Simulation summary

Task: estimate the harmonic transition-state theory on optB88-vdW//rev-vdW-DF2 result for the reaction Ti(N(CH3)2)2(Cp)* → Ti(N(CH3)2)(Cp)* + N(CH3)2* on Si/Ti-terminated C54-TiSi2(131) (axes a < b < c) (remark: the same calculation in rev-vdW-DF2 missed its lab check on barriers; no saddle was found on the path).
Answer: log10(k_1/s⁻¹), forward step, T = 200 °C 13.0, log10(k_1/s⁻¹), forward step, T = 300 °C 13.1, log10(k_1/s⁻¹), forward step, T = 400 °C 13.1 and log10 k_b (s⁻¹ per site, unit coverages) at 300 °C 5.9

Task: estimate the PBEsol at r2SCAN's lattice result for the B_Al-Zr_Al associate in wurtzite aluminium nitride (q = +1, point group C1) (remark: the structure may be metastable in r2SCAN; the defect has a further local mode, which wasn't calculated).
Answer: interatomic distance d_B–N from the defect B, averaged over 3 adjacent N atoms 1.646 Å

Q: What does hybrid DFT (HSE06) give for La replacing Hf near the interface of an amorphous HfO2 layer on amorphous InGaZn4O7 (0.8 Å from interface 1 in a-HfO2, coordinated by 5 O) (remark: one site in one model; involves a charge at which the stack's own anions bond to each other; this method missed its lab check)?
A: The thermodynamic transition level ε(+1/-1) relative to the valence band maximum of amorphous InGaZn4O7 is 1.77 eV, the E_C − E_t (+1/-1, a-InGaZn4O7) is 0.71 eV, the thermodynamic transition level ε(+1/-1) relative to the valence band maximum of amorphous HfO2 is 1.49 eV and the E_C − E_t (+1/-1, a-HfO2) is 4.06 eV.

Q: What does r2SCAN+rVV10//rev-vdW-DF2 give for the reaction Ir(MeCp)(chd)* → Ir(cyclo[C(CH2)CHCHCHCH])(chd)* + H* on Ir(211) precovered with 7.7 NH per nm² (1.82 nm² cell, chd: 1,3-cyclohexadiene) (remark: the same calculation in rev-vdW-DF2 missed its lab check on clean surfaces' barriers; an adsorbate's ring lies on the surface, and has nearly left its metal)?
A: The intrinsic activation energy of the surface step, from the adsorbed reactant is 0.90 eV.

Q: What does PBEsol on r2SCAN geometries give for substitutional Pd on the Zr site in amorphous Ru50Zr50 (average over sites) (remark: not checked against measurements; a learned potential made the glass; some hops end in hardly any well; only 1 site gave a value; sites were chosen for an easy hop of the host's atom)?
A: The energy barrier for hopping into an adjacent Zr vacancy is 0.42 eV.

Task: estimate the PBEsol on rescaled r2SCAN geometries result for phosphorus interstitial migration in aluminium [Fm-3m, #225] (remark: not checked against measurements; the barrier differs much at the rougher settings that chose the path).
Answer: migration barrier for 3D diffusion without ZPE correction 0.16 eV and E_m for 3D diffusion (incl. r2SCAN ZPE) 0.15 eV

Task: estimate the DFT (r2SCAN) result for a Zn atom (bonded to 4 O; 3.51 Å from the defect) at an O vacancy (charge +2; the missing O was bonded to 4 Zn; nearest metals Zn at 2.1 Å, Zn at 2.6 Å, Zn at 2.7 Å, Zn at 2.8 Å and Zn at 3.4 Å) in amorphous gallium-zinc oxide (1:5 Ga:Zn) (remark: such values missed their lab check; a learned potential made the glass).
Answer: ⁶⁷Zn NMR quadrupolar coupling parameter C_Q 12.1 MHz and asymmetry η_Q of the quadrupole coupling tensor 0.77

Q: What does r2SCAN+rVV10 give for ClF3 on fluorinated rutile SnO2(110) (4.7 terminal F and 4.7 bridging F per nm²) (undissociated, 0.78 molecules/nm²) (remark: not checked against measurements; depends on the slab's thickness)?
A: The energy of adsorption, negative when adsorption is favorable is -0.53 eV.

Task: estimate the HSE06 on r2SCAN+rVV10 geometries result for a vacuum-separated ZrO2 (101) slab containing 7 cation planes and constructed from the non-centrosymmetric orthorhombic structure (space group Pca2_1) (polar axis along c, clean surfaces) (remark: not checked against measurements; it may have no barrier to the lower form; only metastable; the k-mesh can miss a band edge).
Answer: E_vac − E_CBM(bulk) at the positive polar face 0.68 eV

Task: estimate the DFT (r2SCAN) result for Zn migration by the interstitial mechanism in W2C [P-31m] (remark: not checked against measurements).
Answer: in-plane migration barrier, (001) plane 1.61 eV, E_m (3D) 2.81 eV and transition-state solution energy of Zn, highest saddle, vs. elemental bulk Zn 5.86 eV

Q: What does DFT (r2SCAN) give for the H interstitial at Si3N4/polar Al0.25Ga0.75N interfaces (2.0 Å into Al0.25Ga0.75N from interface 2, N face (000-1) of Al0.25Ga0.75N against Si3N4, bonded to 1 N at charge +1 and to 3 Al at charge -1) (remark: one site in one model; a metastable level in HSE06; the same calculation in HSE06 missed its lab check)?
A: The E(0/-1) − E_V, with E_V of Al0.25Ga0.75N is 1.37 eV.

Q: What does DFT (r2SCAN) give for a Ga atom (bonded to 4 O; 3.44 Å from the defect) at interstitial H (charge -1; as a hydroxyl; nearest metals Ga at 2.5 Å, Ga at 2.6 Å, Zn at 2.6 Å, Zn at 2.9 Å and Zn at 3.4 Å) in amorphous gallium-zinc oxide (1:1 Ga:Zn) (remark: not checked against measurements; a learned potential made the glass; metals trap two of the electrons; includes a lasting rearrangement of the glass; without the cell's charged background, about 0.2 eV higher per unit of positive charge; with the core hole its sign may differ)?
A: The initial-state Ga 1s binding energy relative to the average for gallium in the defect-free film is -0.15 eV and the initial-state chemical shift of the Ga 1s XPS binding energy from the same atom's defect-free value is -0.38 eV.

Q: What does transition-state theory on r2SCAN+rVV10 give for one P atom on a free-standing trigonal-prismatic (1H) WS2 monolayer with one missing S in each face at the closest possible spacing (remark: not checked against measurements; bonds of the sheet break open; only between two bound sites, not for getting free; leaving the opening costs more; rough, by a factor of ten or more; no tunnelling)?
A: The log10 of the rate constant in s⁻¹ for crossing the barrier through the sheet from the landing site at 25 °C is -28.2, the log10 of the prefactor for crossing the barrier through the sheet in s⁻¹, from where it lands, 25 °C is 12.7, the log10 of the rate constant in s⁻¹ for crossing the barrier through the sheet from the landing site at 400 °C is -5.4 and the log10 of the prefactor for crossing the barrier through the sheet in s⁻¹, from where it lands, 400 °C is 12.8.

Task: estimate the TASK result for Zn replacing Al near the interface of an amorphous Al2O3 layer on amorphous InGa3Zn2O8 (1.5 Å from interface 1 in a-Al2O3, coordinated by 4 O) (remark: one site in one model; shallow levels aren't counted).
Answer: charge state stable throughout the band gap of amorphous InGa3Zn2O8 -1 e

Q: What does r2SCAN with semicore states give for an In atom (bonded to 6 O at 2.08 to 2.37 Å) in amorphous phase of In-Ga-Zn-O with 2:3:1 cation stoichiometry (quenched structure 6, no defects) (remark: such values missed their lab check, which had only other elements; a learned potential made the glass)?
A: The C_Q(¹¹⁵In) is -186 MHz.

Q: What does optB88-vdW//rev-vdW-DF2 give for Ru(C2H5)Cp(CO)2* → Ru(CH3CH)Cp(CO)2* + H* on Ru(0001) precovered with 5.0 C2H5 per nm² (surface cell area 1.59 nm²) (remark: the same calculation in rev-vdW-DF2 missed its lab check on clean surfaces' barriers; the layer rearranges into a higher form than its reference, and a lower one may exist; the search may have missed a lower arrangement of the layer)?
A: The intrinsic activation energy of the surface step, from the adsorbed reactant is 0.70 eV.